O_i point defect near the interface of a-HfO$_2$ on a-InGaZnO$_4$, 5.5 Å into the amorphous HfO2 from interface 2, bonded to 2 Hf + 1 O at charge +2, bonded to 3 Hf at charge -2, Fermi level at the VBM of amorphous InGaZnO4, against O2 molecules by DFT-r2SCAN (remark: one site in one model; its depth differs with its charge; not checked against measurements) => formation energy of the +1 charge state 0.30 eV, formation energy of the -1 charge state 1.95 eV
atomic N adsorbed on Al-terminated D023-ZrAl3(110) by r2SCAN+rVV10//rev-vdW-DF2 (remark: the same calculation in rev-vdW-DF2 missed its lab check) => formation energy with NH$_3$(g) and H$_2$(g) as reference states -0.51 eV
CH2CHC adsorbed on Pt(111) by optB88-vdW//rev-vdW-DF2 (remark: the same calculation in rev-vdW-DF2 missed its lab check) => formation energy with CH$_4$(g) and H$_2$(g) as reference states 2.67 eV
atomic Si adsorbed on Si-terminated tetragonal WSi2(112) precovered with 4.8 Cl per nm², 1.24 nm² cell by r2SCAN+rVV10//rev-vdW-DF2 (remark: the same calculation in rev-vdW-DF2 missed its lab check on clean surfaces) => formation energy with SiH$_4$(g) and H$_2$(g) as reference states -0.23 eV, weakening of adsorption relative to the clean surface (positive if weaker) -0.17 eV
an interstitial O2 molecule in amorphous In-Zn oxide (In:Zn = 1:1), at a site beside a void where it rests at charge 0 as a triplet O2 molecule, with O bonded to no metal, and O bonded to In at 2.41 Å, In at 2.62 Å, Fermi level at the conduction band minimum, against O2 gas by HSE06 (relaxed in HSE06) (remark: a learned potential made the glass; not checked against measurements, and a related check on crystals missed; without dispersion; one site in one model) => energy required to form the defect in charge state 0 1.36 eV, energy required to form the defect in charge state -2 0.48 eV
SiH$_2$CH$_3$ adsorbed on the CH$_3$-precovered Si-terminated NbSi$_2$(10$\bar{1}$2) surface (7.8 CH$_3$/nm²), 1.53 nm² cell by r2SCAN+rVV10//rev-vdW-DF2 (remark: the same calculation in rev-vdW-DF2 missed its lab check on clean surfaces; the surface itself rearranges; the layer rearranges into a higher form than its reference, and a lower one may exist; an adsorbed state may be short-lived; may include a further rebuilding of the surface) => formation energy referenced to gas-phase CH$_4$, SiH$_4$ and H$_2$ 0.40 eV, weakening of adsorption relative to the clean surface (positive if weaker) 1.29 eV
Ni(CH$_2$CHCH$_2$)(CH$_2$CHCH) adsorbed on the (100) facet of NiAl with Al as the terminating layer by RPBE//rev-vdW-DF2 (remark: the same calculation in rev-vdW-DF2 missed its lab check) => formation energy (reference species: Ni(s), CH$_4$(g), H$_2$(g)) 5.33 eV
NH$_2$NH adsorbed on Mo(321) already carrying 3.6 N(CH$_3$)$_2$ adsorbates per square nanometre, 1.11 nm² cell by rev-vdW-DF2 (remark: this method missed its lab check on clean surfaces) => formation energy with NH$_3$(g) and H$_2$(g) as reference states 0.10 eV, weakening of adsorption relative to the clean surface (positive if weaker) 0.45 eV
SiH$_3$SiH$_2$SiH$_2$ adsorbed on the N(CH$_3$)$_2$-precovered Si-terminated TaSi$_2$(10$\bar{1}$2) surface (3.9 N(CH$_3$)$_2$/nm²), 1.53 nm² cell by rev-vdW-DF2 (remark: this method missed its lab check on clean surfaces; the surface itself rearranges; the layer rearranges into a higher form than its reference, and a lower one may exist; an adsorbed state may be short-lived) => formation energy with SiH$_4$(g) and H$_2$(g) as reference states -0.26 eV, weakening of adsorption relative to the clean surface (positive if weaker) 1.37 eV
amorphous InGaZnO$_4$ containing an O_i defect, at a site where it rests at charge 0 as a peroxide ion, with O bonded to Ga at 1.87 Å, Zn at 2.24 Å, and O bonded to Zn at 2.02 Å, Zn at 2.17 Å, In at 2.31 Å, Fermi level at the conduction band minimum, against ½O2 by DD-PBE0 (remark: a learned potential made the glass; not checked against measurements, and a related check on crystals missed; a single hole may be bound too weakly; one site in one model) => energy required to form the defect in charge state -1 -0.02 eV
CH$_3$C(O)CHC(CH$_2$)O adsorbed on an IrSi(011) slab (axes b < a < c), Si-terminated and precovered with 15.3 Si per nm², 1.57 nm² cell by optB88-vdW//rev-vdW-DF2 (remark: the same calculation in rev-vdW-DF2 missed its lab check on clean surfaces; the surface itself rearranges; an adsorbed state may be short-lived; the layer is metastable) => formation energy referenced to gas-phase CH$_4$, H$_2$O and H$_2$ 3.26 eV, weakening of adsorption relative to the clean surface (positive if weaker) -0.29 eV
[CH3][N]1[Si]2[N]([CH3])[C]12[CH3] adsorbed on Ni(111) by r2SCAN+rVV10//rev-vdW-DF2 (remark: the same calculation in rev-vdW-DF2 missed its lab check) => ΔE$_{form}$ (ref. CH$_4$(g), NH$_3$(g), SiH$_4$(g), H$_2$(g)) 2.67 eV
interstitial H in amorphous In-Hf-Zn-O with an In:Hf:Zn atomic ratio of 3:1:2, mean over 3 sites with 2 In + 1 Hf around the hydroxyl's O, Fermi level at the conduction band minimum, against ½H2 by DFT-HSE06 (remark: a learned potential made the glass; not checked against measurements) => energy required to form the defect in charge state +1 -0.36 eV
CH$_3$C(CH)O/Ir(100) by RPBE//rev-vdW-DF2 (remark: the same calculation in rev-vdW-DF2 missed its lab check) => formation energy referenced to gas-phase CH$_4$, H$_2$O and H$_2$ 3.28 eV
vacant C site near the interface of SiO$_2$ on 4H-SiC(11$\bar{2}$0), 6.9 Å into the 4H-SiC from interface 1, at a site bonded to 4 Si, Fermi level at the VBM of 4H-SiC, against graphite by DFT-HSE06 (remark: one site in one model; not checked against measurements) => formation energy of the +2 charge state 1.59 eV, formation energy of the +1 charge state 3.16 eV, formation energy of the 0 charge state 4.78 eV, formation energy of the -1 charge state 7.60 eV, formation energy of the -2 charge state 10.27 eV
Al(CH3CH(CH2)CH3)Cp adsorbed on Al/Ru-terminated RuAl(110) by r2SCAN+rVV10//rev-vdW-DF2 (remark: the same calculation in rev-vdW-DF2 missed its lab check; an adsorbate's ring lies on the surface, and has nearly left its metal; some starts fell apart, so it may be short-lived; the slab's lower magnetic state isn't used) => formation energy (reference species: Al(s), CH$_4$(g), H$_2$(g)) 6.32 eV